[r2SCAN] LiPd2Pb in Fm-3m, #225: calculated electronic band gap = 0.00 eV
[PBE] Ga4N3P in P3m1: calculated electronic band gap = 0.00 eV
[HSE06@PBE] CaZnSeTe in R3m, #160, at 1.5 GPa: calculated lowest direct band-gap energy E_dir = 2.142 eV
[PBEsol] Al3As2Sb in P3m1, -1.5% biaxial strain in the (11-20) plane: atomic volume = 24.7 Å^3/atom
[revPBE] BaSrTi2O6 in P4mm, #99 (remark: doubtful): hole effective mass mh* harmonically averaged over directions = 1.181 m0
[r2SCAN+rVV10] Zn3GeO4 in R3m, #160: calculated lowest direct band-gap energy E_dir = 1.174 eV
[MACE-MPA-0 (machine-learned potential)] HfWSi in F-43m, #216: ΔHf = 0.52 eV/atom
[r2SCAN] Cd3B2Ge3C2 in P-6m2, #187 (remark: doubtful: it includes the strain energy of another functional's geometry): ΔHf = 0.90 eV/atom
[PBEsol] Hg3SeTe2 in P3m1, #156: atomic volume = 32.7 Å^3/atom
[PBEsol] ScTaC2 in R-3m, -0.8% biaxial strain in the (0001) plane: softest optical mode frequency at q = 0 (negative if unstable) = 195.0 cm-1
[GFN1-xTB (tight binding)] ZrPtSe4 in P2/m, #10, at 1.5 GPa (remark: doubtful: it relaxed to a cell whose proportions differ from the given one's by over 8%): atomic volume = 20.9 Å^3/atom
[PBEsol] GaSb-I, +0.75% biaxial strain in the (110) plane: atomic volume = 29.7 Å^3/atom
[PBE] ordered CoGa0.5Al0.5 in P4/mmm, #123, +3% uniaxial strain along [110]: near-Fermi-level density of states (DOS, window half-width ≈ 0.2 eV) = 0.579 states/eV per atom, avg. Fermi velocity vF = 2.355 10⁵ m/s, elastic strain energy = 8.018 meV atom⁻¹, σ_uniaxial (tensile > 0) = 7.145 GPa
[r2SCAN+rVV10] MnWPAs in P3m1, #156 (remark: not the ground state): magnetic moment per atom = 0.60 μ_B/atom
[PET-OMat-S (machine-learned potential)] V6SnSb in Pm-3, #200: ΔHf = -0.14 eV/atom
[PBE] InGaPAs in Pmm2, #25, -1% biaxial strain in the (100) plane: calculated electronic band gap = 0.23 eV
[PBE+D3(BJ)] ZrReSe4 in P-6m2, #187, +1.6% uniaxial strain along [11-20]: atomic volume = 21.9 Å^3/atom
[PBEsol] half-Heusler VNiSb: atomic volume = 16.4 Å^3/atom
[PBEsol] Si2CGe in Pmm2, #25: near-Fermi-level density of states (DOS, window half-width ≈ 0.2 eV) = 0.137 states/eV per atom, avg. Fermi velocity vF = 5.035 10⁵ m/s
[HSE06] MoS2, freestanding sheet: calculated electronic band gap = 2.39 eV
[PBE] NiHI in P63/mmc, #194, +1.5% uniaxial strain along [0001], other dimensions held: elastic strain energy = 1.442 meV atom⁻¹, σ_uniaxial (tensile > 0) = 1.776 GPa
[BLYP] MnBO3 in R-3: magnetic moment per atom = 0.20 μ_B/atom
[r2SCAN] YCo6Ge6 in P6/mmm, #191: atomic volume = 13.2 Å^3/atom
[r2SCAN] W2Mo2Ru3Rh in Pm, -2.4% uniaxial strain along [100]: unit cell dimension a = 6.374 Å, unit-cell parameter b = 2.789 Å, length of lattice vector c = 6.576 Å, theoretical density = 13.75 g cm⁻³, nearest-neighbor distance averaged over all atoms = 2.682 Å, shortest center-to-vertex distance in the Mo coordination polyhedron = 2.671 Å
[optB88-vdW] ZrHf3Si2Ge2 in Pmm2, #25 (remark: doubtful: it includes the strain energy of another functional's geometry): ΔHf = -0.43 eV/atom
[r2SCAN] SnSi3C2Ge2 in Amm2: atomic volume = 16.4 Å^3/atom
[PBEsol] GeBiSbTe4, freestanding sheet (remark: without LO-TO splitting): highest-frequency Γ mode without LO–TO splitting = 184 cm-1
[PBEsol] MoPd2NiGe2 in P-4m2, #115, -2.4% biaxial strain in the (100) plane: atomic volume = 14.4 Å^3/atom
[PET-OMat-S (machine-learned potential)] Al2Mn in Fm-3m, #225: atomic volume = 17.2 Å^3/atom
[vdW-DF] NiFe in P4/nmm, #129, -1% biaxial strain in the (110) plane: near-Fermi-level density of states (DOS, window half-width ≈ 0.2 eV) = 0.860 states/eV per atom, avg. Fermi velocity vF = 3.135 10⁵ m/s, spin polarisation near the Fermi level = -50.85 %, largest on-site spin moment = 2.586 Bohr magnetons; vs experiment: unstrained Fe0.5Ni0.5 (alloy, Fm-3m): ordered moment 2.54 μB (single crystal, for Fe, 300 K, disordered, neutron scattering)
[r2SCAN] ordered Ge0.5Si0.5O2 in Cmmm, #65: ΔHf = -2.37 eV/atom
[rev-vdW-DF2] ordered W0.25Mo0.75O2 in P-6m2, #187: hole effective mass mh* harmonically averaged over directions = 0.564 m0